Calculated properties

CsAgBr2 (P4/nmm) by mTASK => effective mass of electrons 0.34 m_e
Ba2Sb2O7 (C2/m) by PBEsol => effective mass of electrons 0.55 m_e
C2HgN2Se2 (C2/m), at 0.5 GPa by TM => effective mass of electrons 0.69 m_e
Li2HgSnS2Se2 (Fmm2) by r²SCAN => effective mass of electrons 0.19 m_e
Ag2InBiI6 (R3) by HSE06 (remark: doubtful) => effective mass of electrons 0.48 m_e
Rb2SI4 (I4/mmm) by LDA => effective mass of electrons 0.54 m_e
C20H16Br2 (P-1), -1.5% biaxial strain in the (001) plane by rVV10 => effective mass of electrons 1.45 m_e
KNaCdSnS4 (I-4), +0.75% shear strain between [100] and [001] by LAK => effective mass of electrons 0.32 m_e
Ag2HfSSe2 (C2/m) by WC => effective mass of electrons 0.39 m_e
InBPSb (P3m1) by BEEF-vdW (remark: doubtful: the gap is so narrow that the bands may be inverted) => effective mass of electrons 0.28 m_e
Sr3NiN2O (P4/mmm), +1.5% biaxial strain in the (001) plane by PBEsol (remark: doubtful: the gap is so narrow that the bands may be inverted) => effective mass of electrons 2.85 m_e
Mg3Hg2Te5 (I-4m2) by PBEsol => effective mass of electrons 0.09 m_e
InAl4P2As3 (Imm2) by SCAN => effective mass of electrons 0.34 m_e
Mg5ZnSe3Te3 (P3m1), -0.75% biaxial strain in the (11-20) plane by r²SCAN => effective mass of electrons 0.20 m_e
Ba2Pb4TiO8 (I4/mmm) by LAK => effective mass of electrons 0.49 m_e
Ga3Al2N3As2 (Cm) by TASK (remark: doubtful: the gap is so narrow that the bands may be inverted) => effective mass of electrons 0.17 m_e
CsAgS3 (C2/c), +1% biaxial strain in the (001) plane by HSE06 => effective mass of electrons 0.57 m_e
cyclohexaselenium (Se), at 4.5 GPa by PBEsol+D3+SOC (remark: doubtful) => effective mass of electrons 0.23 m_e
C8H6N2O2Se4 (P-1), at 1.5 GPa by PBEsol+D3 (remark: doubtful) => effective mass of electrons 0.46 m_e
Sc2Si4O11 (P-1) by LDA => effective mass of electrons 1.87 m_e
Rb2SnSb2 (Ibam) by BEEF-vdW => effective mass of electrons 1.36 m_e
CTe2 (P42/mnm) by r²SCAN+D4 => effective mass of electrons 0.66 m_e
CaMgOS (P63mc) by PBEsol => effective mass of electrons 0.33 m_e
urea (CH4N2O) (P-421m), at 3 GPa by MGGAC => effective mass of electrons 0.74 m_e
thortveitite-type In2Si2O7, -0.8% uniaxial strain along [001] by r²SCAN => effective mass of electrons 0.38 m_e
Cu6TaVTe8 (P-4m2) by HSE06 => effective mass of electrons 1.63 m_e
C3FN (P21/m), at 3 GPa by HLE16 (remark: doubtful) => effective mass of electrons 1.98 m_e
CH4N2Te (Pnma) by r²SCAN+D3(BJ) => effective mass of electrons 1.10 m_e
Ag2TeI6 (R-3) by LDA (VWN) (remark: doubtful) => effective mass of electrons 1.00 m_e
LuTaO4 (Cmc21), +3% uniaxial strain along [001] by r²SCAN => effective mass of electrons 1.55 m_e
MgWN2 (P63/mmc), +1% biaxial strain in the (0001) plane by HSE06 (remark: doubtful: two programs disagree under PBEsol) => effective mass of electrons 0.40 m_e
Sr2VO3 (C2/m) by HISS => effective mass of electrons 0.75 m_e